Crystal	Case	Functional	Remark	Result
α-alumina	(Zn_Al + Y_Al) complex, charge +2, spin 3/2, about C1 symmetry, nucleus: O with 3 Al at 1.87 to 2.01 Å, 4.75 Å from the atom with the most spin	DD-PBE0 on HSE06 geometries	the ground state is unsure	¹⁷O Fermi contact term -16.9 MHz; anisotropic part b of the ¹⁷O hyperfine interaction (A∥ = a_iso + 2b) -38.2 MHz; electric quadrupole interaction constant eQV_zz/h of O-17 -12.5 MHz; Voronoi spin population of the atom 0.721 electrons
gaseous SiF3(O2CH)	name: trifluoro(formato)silane	binary-encounter-Bethe (BEB) theory on G0W0 levels//ωB97X-D3(BJ)	not checked against measurements	ionization rate constant Kiz for Maxwellian electrons at Te = 2 eV 3.7e-17 m³/s; ionization rate constant Kiz for Maxwellian electrons at Te = 3 eV 5.3e-16 m³/s; ionization rate constant Kiz for Maxwellian electrons at Te = 5 eV 5.6e-15 m³/s; ionization rate constant Kiz for Maxwellian electrons at Te = 10 eV 4.3e-14 m³/s
low-cristobalite SiO₂(101) carrying 4.9 single silanol (≡Si–OH) sites per nm²	etch step (*NH)SiF2(CH3) + HF(g) + NH3(g) → *NH2 + NH3(g) + SiF3(CH3)(g) (HF breaking the last Si-N back bond, with NH3 as the proton's relay), 1.63 nm² slab model	transition-state theory on HSE06-D3(BJ)//r2SCAN+rVV10 with a CCSD(T) cluster correction	r2SCAN+rVV10 missed its lab check on barriers; a lower path may exist; a proton is already shared or passed in the adsorbed state; the products lie above the transition state	log₁₀ of the surface reaction rate constant k (s⁻¹) from the adsorbed state at 25 °C 4.8; log₁₀ of the surface reaction rate constant k (s⁻¹) from the adsorbed state at 250 °C 8.5; log₁₀ of the surface reaction rate constant k (s⁻¹) from the adsorbed state at 600 °C 10.6
indium gallium oxide (amorphous, 1 In per 2 Ga)	Ga atom (bonded to 5 O; 3.15 Å from the defect) at an O vacancy holding one H (charge -1; as H on metal; the missing O was bonded to 1 In and 2 Ga; nearest metals Ga at 1.6 Å, In at 1.7 Å, Ga at 2.1 Å, Ga at 3.2 Å and Ga at 3.8 Å)	r²SCAN	not checked against measurements; a learned potential made the glass; metals trap two of the electrons, and in HSE06 such forms are almost never as stable as charge +1; without the cell's charged background, about 0.2 eV higher per unit of positive charge; with the core hole its sign may differ	initial-state chemical shift of the Ga 1s binding energy from its mean in the defect-free film -0.24 eV; ΔEB(Ga 1s, initial state) with respect to the same site in the defect-free cell 0.02 eV